Simulation summary

## Pb3SeTe2 [Pmmn]
HSE12 results
computed energy band gap: 1.14 eV

## zinc-blende InP [F-43m], (110) surface, 10.4 Å film
DFT (PBEsol) results
computed energy band gap: 1.00 eV
measured: bulk InP (zinc blende, F-43m): band gap 1.34 eV (300 K)

## tetragonal HfSb2 [I4/mcm]
HSE06 hybrid DFT results
computed energy band gap: 0.00 eV

## tetragonal CoRh2Ru [P4/mmm]
HSE06 hybrid DFT results
computed energy band gap: 0.00 eV

## tetragonal Ga6Ir4Y [I-42m], (001) surface, 4.6 Å film
HSE06 hybrid DFT results
computed energy band gap: 0.00 eV

## Pb4CdTe5 [C2/m], (100) surface, 15.4 Å film
HISS results
computed energy band gap: 1.09 eV

## Ta4CoAl [P4/mcc]
HISS results
computed energy band gap: 0.00 eV

## orthorhombic AlNiScZn [Imm2]
r2SCAN meta-GGA results
computed energy band gap: 0.00 eV

## Fe5Ni7 [C2/m], (100) surface, 5.3 Å film
HSE06 hybrid DFT results
computed energy band gap: 0.00 eV

## trigonal GaInPt4Y2 [P-3m1], (10-10) surface, 3.8 Å film
r2SCAN meta-GGA results
computed energy band gap: 0.00 eV

## Al2CoNi2, film, in (001) orientation,, about 7 Å thick (on the ordered crystal's own axes), with Cu for the outermost Ni
HSE06 hybrid DFT results
computed energy band gap: 0.00 eV

## orthorhombic GeIr [Pnma], (110) surface, 6.0 Å film
HSE06 hybrid DFT results
computed energy band gap: 0.00 eV
measured: bulk GeIr (B13, MnP type, Pnma): band gap 0 eV (a metal, no gap)

## orthorhombic Al4AsInP4 [Imm2], (100) surface, 7.9 Å film
HSE06 hybrid DFT results
computed energy band gap: 1.86 eV

## monoclinic BeLiN [P21/c], (001) surface, 11.8 Å film
HISS results
computed energy band gap: 3.11 eV

## tetragonal CuRh5 [P4/mmm], (101) surface, 10.4 Å film
DFT (PBEsol) results
computed energy band gap: 0.00 eV

## hexagonal Ba2CuZn [P63/mmc], (10-10) surface, 11.6 Å film
DFT (PBEsol) results
computed energy band gap: 0.00 eV

## monoclinic As4HfNi4TiZr [Pm]
DFT-LDA results
computed energy band gap: 0.00 eV

## tetragonal BiMg8 [I4/mmm], (110) surface, 13.7 Å film
HSEsol+SOC results
computed energy band gap: 0.00 eV

## tetragonal Ag2AsBaBi [P4/nmm], (100) surface, 9.4 Å film
HSE06 hybrid DFT results
computed energy band gap: 0.00 eV

## monoclinic Co2Ni4Pd3 [C2/m], (001) surface, 11.0 Å film
HSE12 results
computed energy band gap: 0.00 eV

## tetragonal Al2SiZr [I4/mmm]
HSE06 hybrid DFT results
computed energy band gap: 0.00 eV

## monoclinic Hg2MgTe3 [Cc], (010) surface, 6.9 Å film
HSE06 hybrid DFT results
computed energy band gap: 1.87 eV

## orthorhombic CdHg2SeTe2 [Imm2], (100) surface, 4.5 Å film
HISS+SOC results
computed energy band gap: 1.99 eV

## tetragonal MgPt2SnSr [I-4m2], (100) surface, 8.7 Å film
DFT (PBEsol) results
computed energy band gap: 0.00 eV

## Ti2ZrMoS8 [C2/m]
HSE06 hybrid DFT results
computed energy band gap: 0.00 eV

## tetragonal I4SeTl2 [I4/mmm]
DFT (PBEsol) results
computed energy band gap: 0.94 eV

## trigonal Ni3Zn2Zr [P-3m1], (10-10) surface, 10.8 Å film
r2SCAN meta-GGA results
computed energy band gap: 0.00 eV

## Ca2Ni2Ge [C2/c], (010) surface, 11.0 Å film
HSE06 hybrid DFT results
computed energy band gap: 0.00 eV

## tetragonal Pd2Si2Zr [I4/mmm]
HSE06 hybrid DFT results
computed energy band gap: 0.00 eV

## tetragonal Au2RhY [I4/mmm], (100) surface, 6.0 Å film
mTASK results
computed energy band gap: 0.00 eV

## monoclinic BGaInP3 [Cm]
r²SCAN+SOC results
computed energy band gap: 0.73 eV

## tetragonal CaNi4Sb2 [P42/mnm]
rMS-RPBEl results
computed energy band gap: 0.00 eV